Computed values

isolated neutral Kr–Tc atom pair, lowest electronic state found, relative to the separated-atom limit
functional: scalar-relativistic LDA
remark: not checked against measurements
potential energy of interaction with the atoms 0.7 Å apart: 745.6 eV
potential energy of interaction with the atoms 0.8 Å apart: 466.0 eV
potential energy of interaction with the atoms 0.9 Å apart: 296.2 eV
potential energy of interaction with the atoms 1 Å apart: 188.6 eV
potential energy of interaction with the atoms 1.1 Å apart: 120.7 eV
potential energy of interaction with the atoms 1.2 Å apart: 78.04 eV

Mo(110) with one threefold-site O atom per two top-layer Mo atoms (2×1 periodicity), C atom (bonded to O, and to 2 Mo of the surface) of intact adsorbed CO, coverage 0.89 × 10¹⁴ cm⁻²
functional: r2SCAN ΔSCF on r2SCAN+rVV10 geometries
remark: not checked against measurements
C 1s CLS vs. O-bonded C in gas-phase CO (WF of the adsorbate-free surface added): -6.02 eV
initial-state term of ΔEB(C 1s) relative to C attached to O in CO gas, after adding the work function Φ of the adsorbate-free surface: 0.42 eV
final-state contribution to the C 1s core-level shift relative to C bonded to O in gas-phase CO, with the work function of the adsorbate-free surface added: -6.44 eV